DFT results

| Compound | System | Theory | Remark | Adsorption energy difference from the bare surface (positive if weaker) [eV] |
|---|---|---|---|---|
| Co(EtCp) adsorbed on Si-terminated CoSi2(111) precovered with 16.1 Si per nm² | surface cell area 1.49 nm² | rev-vdW-DF2 | this method missed its lab check on clean surfaces; the clean surface's cell may differ in width | 0.36 |
| (CH3)2NNH2 adsorbed on Ru(0001) precovered with 1.3 dmbd per nm² | 1.59 nm² cell, dmbd: 2,3-dimethylbutadiene | r2SCAN+rVV10//rev-vdW-DF2 | the same calculation in rev-vdW-DF2 missed its lab check on clean surfaces; the clean surface's cell may differ in width | 0.37 |
| atomic H adsorbed on Mo(110) precovered with 4.6 CN per nm² | 1.75 nm² cell | optB88-vdW//rev-vdW-DF2 | the same calculation in rev-vdW-DF2 missed its lab check on clean surfaces; the clean surface's cell may differ in width | 0.20 |
| SiH3SiH2SiH2 adsorbed on Ni/Si-terminated NiSi(111) precovered with 1.9 (Cp) per nm² | 1.54 nm² cell | rev-vdW-DF2 | this method missed its lab check on clean surfaces; the clean surface's cell may differ in width | -0.07 |
| adsorbed HCl on Rh(111) with preadsorbed Cl at 7.0 atoms/nm² | surface cell area 1.01 nm² | RPBE//rev-vdW-DF2 | the same calculation in rev-vdW-DF2 missed its lab check on clean surfaces; it binds differently on the clean surface | -0.10 |
| SiH(CH3)3 adsorbed on Ir(111) precovered with 7.8 CH3 per nm² | 1.03 nm² cell | r2SCAN+rVV10//rev-vdW-DF2 | the same calculation in rev-vdW-DF2 missed its lab check on clean surfaces; it may split as it lands | 0.22 |
| Ni(CH2CHCH2)Cp adsorbed on Al/Ni-terminated NiAl(110) precovered with 12.8 Al per nm² | surface cell area 0.94 nm² | r2SCAN+rVV10//rev-vdW-DF2 | the same calculation in rev-vdW-DF2 missed its lab check on clean surfaces; it binds differently on the clean surface | -0.11 |
| SiF adsorbed on silicon-terminated C54-TiSi<sub>2</sub>(111) after deposition of 8.8 at./nm² of silicon | surface cell area 1.36 nm² | RPBE//rev-vdW-DF2 | the same calculation in rev-vdW-DF2 missed its lab check on clean surfaces; an adsorbed state may be short-lived | 0.28 |
| Al(dmap) adsorbed on Al-terminated θ-CuAl2(001) precovered with 2.7 dmap per nm² | 1.83 nm² cell, dmap: 1-dimethylamino-2-propoxide | RPBE//rev-vdW-DF2 | the same calculation in rev-vdW-DF2 missed its lab check on clean surfaces; the surface itself rearranges; the search may have missed a lower arrangement of the layer; the clean surface's cell may differ in width; it binds differently on the clean surface | 1.75 |
| SiH3Cl adsorbed on Si-terminated NiSi2(111) precovered with 3.3 (EtCp) per nm² | surface cell area 1.54 nm² | RPBE//rev-vdW-DF2 | the same calculation in rev-vdW-DF2 missed its lab check on clean surfaces; the layer has a lower arrangement that the search missed; the search may have missed a lower arrangement of the layer; the clean surface's cell may differ in width | 0.01 |
| AlH(CH<sub>3</sub>) adsorbate on Al-terminated RuAl(100) bearing 16.7 O atoms nm⁻² | surface cell area 1.07 nm² | RPBE//rev-vdW-DF2 | the same calculation in rev-vdW-DF2 missed its lab check on clean surfaces; the surface itself rearranges; the layer rearranges into a lower form than its reference; an adsorbed state may be short-lived; it binds differently on the clean surface | -2.45 |
| Ta(CH<sub>3</sub>O)<sub>5</sub> on Al-precovered (17.2 nm⁻²), Al-terminated Al<sub>3</sub>Ta(110) | surface cell area 1.86 nm² | optB88-vdW//rev-vdW-DF2 | the same calculation in rev-vdW-DF2 missed its lab check on clean surfaces; an adsorbed state may be short-lived | 1.21 |